SiFCH3(ads) on Pt(111) | rev-vdW-DF2 | shortest Si–Pt bond length between adsorbate and surface: 2.33 Å | d_C–H of the adsorbed species: 1.10 Å | d_C–Si of the adsorbed species: 1.87 Å | d_Si–F of the adsorbed species: 1.62 Å